Calculated properties

Compound  Symmetry  Functional  Result
CuYS2  Pnma  r²SCAN+rVV10  lowest zone-center optical phonon frequency 37 cm-1; top of the phonon spectrum at Γ with the LO–TO correction applied 381 cm-1
Pb2Mg4CaGe  P4/mmm  DFT-PBEsol  lowest zone-center optical phonon frequency 36 cm-1; highest zone-centre vibrational wavenumber excluding the longitudinal-optical (LO) shift 251 cm-1; in-phase vibration frequency of Ca and its periodic replicas 91 cm-1